Calculated properties

With LDA, we obtain for a neutral As vacancy in Cs2K2HgAs2 in R-3m (28-atom cell) (remark: doubtful) a net spin magnetic moment per cell of 0.000 μB and a largest atomic spin magnetic moment of 0.000 μB. Calculations on Mg on a lattice site (Mg_Ru) in hcp Ru (1 of 36 replaced) with PET-MAD-S 1.6 (machine-learned potential) yield a ΔE_sub of 0.30 eV. With HSEsol+SOC, we obtain for a (11-20)-oriented film of CuMgAs (roughly 8 angstroms thick, using the ordered phase's crystallographic axes, outermost magnesium atoms replaced by cadmium) a computed VBM–CBM gap of 0.67 eV. Calculations on a neutral H interstitial defect (H_i) in Nb2Ti3 in I4/mmm, tetragonal (calculated in a cell of 25 atoms) with r2SCAN yield a largest host-atom relaxation distance of 0.184 Å.